DFT results

1. PtAu5Zn6 (Immm): r2SCAN R at λ = 450 nm 55 %, R at λ = 550 nm 64 %, R at λ = 633 nm 83 %, R at λ = 650 nm 85 %
2. Al$_{2}$ZnZr$_{2}$ (C2/m): r2SCAN R at λ = 450 nm 44 %, R at λ = 550 nm 47 %, R at λ = 633 nm 50 %, R at λ = 650 nm 51 %
3. W$_{2}$Si (Fddd): r2SCAN R at λ = 450 nm 49 %, R at λ = 550 nm 51 %, R at λ = 633 nm 56 %, R at λ = 650 nm 57 %
4. Cu$_{2}$Pd$_{6}$Sb (C2/m): r2SCAN R at λ = 450 nm 51 %, R at λ = 550 nm 60 %, R at λ = 633 nm 65 %, R at λ = 650 nm 66 %
5. SnZn$_{8}$Au$_{2}$ (C2/m): r2SCAN R at λ = 450 nm 86 %, R at λ = 550 nm 88 %, R at λ = 633 nm 88 %, R at λ = 650 nm 88 %
6. FeZnAl2 (P4/mmm): r2SCAN R at λ = 450 nm 57 %, R at λ = 550 nm 55 %, R at λ = 633 nm 58 %, R at λ = 650 nm 58 %
7. Chevrel-phase Mo$_{6}$NdSe$_{8}$: r2SCAN R at λ = 450 nm 43 %, R at λ = 550 nm 42 %, R at λ = 633 nm 43 %, R at λ = 650 nm 43 %
8. ZnNiSi (P4/nmm): r2SCAN R at λ = 450 nm 44 %, R at λ = 550 nm 46 %, R at λ = 633 nm 51 %, R at λ = 650 nm 53 %
9. AlZn$_{2}$Au$_{4}$Ag (R-3m): r2SCAN R at λ = 450 nm 75 %, R at λ = 550 nm 71 %, R at λ = 633 nm 72 %, R at λ = 650 nm 73 %
10. AlInPt$_{2}$ (Pmmm): r2SCAN R at λ = 450 nm 52 %, R at λ = 550 nm 57 %, R at λ = 633 nm 57 %, R at λ = 650 nm 57 %
11. SnTaHf$_{2}$ (P4/mmm): r2SCAN R at λ = 450 nm 49 %, R at λ = 550 nm 47 %, R at λ = 633 nm 50 %, R at λ = 650 nm 50 %
12. Ga$_{3}$IrY (P2$_{1}$/m): r2SCAN R at λ = 450 nm 52 %, R at λ = 550 nm 52 %, R at λ = 633 nm 51 %, R at λ = 650 nm 51 %